- OH-terminated α-cristobalite SiO2(101), 4.9 single SiOH/nm², reaction O-AlEt2* + OH → O-AlEt(OH)* + Et (ligand's substitution by a radical; following O-H* + AlEt3 → O-AlEt2* + C2H6; the grafted Al is bonded to one O and one OH of the surface), 1.63 nm² cell: HSE06-D3(BJ)//r2SCAN+rVV10 (remark: not checked against measurements; the surface has already gained unpaired spins) activation barrier from the adsorbed state 0.07 eV